clean rutile SnO2 (110) surface, ordered monolayer of the thiol C11H24OS (R-SH → RS* + H*, R = 11-hydroxyundecyl, H* on a surface anion), 3.11 molecules/nm², 2 per cell / rev-vdW-DF2 (remark: this kind of calculation missed its lab check; sensitive to the slab's thickness; such tilts were far too large) / average tail tilt angle from the surface normal: 59.5 degrees
pristine Pt(111), ordered monolayer of the phosphonic acid C6H2F5O3P (R-PO(OH)2 → RPO3H* + ½ H2, R = pentafluorophenyl), 3.75 molecules/nm², 2 per cell / rev-vdW-DF2 (remark: this kind of calculation missed its lab check; such tilts were far too large; includes a rearrangement of the surface) / average tail tilt angle from the surface normal: 9 degrees